1. Zr2ZnAl (space group I4/mmm): HSE12s density of states within about 0.2 eV of the Fermi level 0.644 states/eV per atom, mean Fermi velocity 4.140 10⁵ m/s
2. SrH2GeO2BrCl (space group Cm, #8): r2SCAN lowest optical phonon at the zone centre (negative if imaginary) -198.5 cm⁻¹, mean electronic relative permittivity 3.643, long-wavelength refractive index (mean over directions) 1.909